Simulation summary

[r2SCAN] (103)[010] symmetric tilt grain boundary in C11b MoSi2, pulled along its normal at 0 K with the lateral lattice held, 36-site bicrystal 3.2 Å across at its narrowest with boundaries 12 Å apart, 450 eV cutoff, strain counted from the clean bicrystal's length: distance between the Mo-Si neighbours that the load stretches most (at the highest stress) = 3.04 Å, largest empty-sphere radius at the maximum stress, measured to nuclear centres = 1.8 Å, maximum transverse slip between neighbouring atoms at the ideal strength point = 0.2 Å